Calculated properties

According to r²SCAN+rVV10, a neutral Vac(O) center in PbTi₂O₆ (space group C2/m) has a change of the net moment by a vacancy of 0.00 μB.
According to r²SCAN, the (10-10) surface of Ru3Al2Ge (space group P-3m1) has a surface energy of 2.46 J/m2.
At the HSE06 level, Ca₃Bi₂Ge₃O₁₂ (space group Ia3̄d) shows a volume of 13.7 Å³/atom.
According to r²SCAN+rVV10, ordered LiSn₀.₅Si₀.₅S₂ (space group I4̄2m) has a net moment of 0.00 μB/atom.
According to HSEsol, In₂₄Al₇SbN₃₂ (space group P1) has a net moment of 0.00 μB/atom.
According to r²SCAN+rVV10, Ni₂Te₄I (space group R3̄m) has a barrier to sliding of 6.94 meV/Å² and a barrier to sliding, at the harder gap if there are two of 6.94 meV/Å².
At the PBEsol level, the (011) surface of CuAsTe (space group Pnma) shows a work function of 4.88 eV.
According to r²SCAN, the (11-2) surface of Ba8Rh7SbF40 (space group P-1) (remark: may be polar) has a surface energy of 0.58 J/m2.
According to r²SCAN+rVV10, In₆S₇ (space group P2₁/m) has an energy of formation of -0.72 eV/atom.
According to r²SCAN, Ti4O (space group R-3) has an energy of formation of -1.22 eV/atom.
At the r²SCAN+rVV10 level, YTiP (space group P4/nmm) shows a volume of 18.8 Å³/atom.
According to r²SCAN, a Mn₄Ir₇Ge₆(111) slab (space group Im3̄m) has a surface energy of 1.64 J/m2.
According to PBEsol, the (111) surface of Mo2BC (space group Cmcm) has a surface energy of 2.13 J/m2.
According to r²SCAN, bismoclite (BiOCl) has a shear modulus of 29 GPa and a Young's modulus of 72 GPa.
At the HSE06 with spin-orbit coupling where it matters, at 300 K level, Sr₄Ga₆O₁₃ (space group Iba2) shows a density-of-states mass of the electrons in HSE06 of 0.32 mₑ.
At the r²SCAN+rVV10 level, an Y₂N(0001) slab (space group R3̄m) shows an ionization energy of 3.87 eV.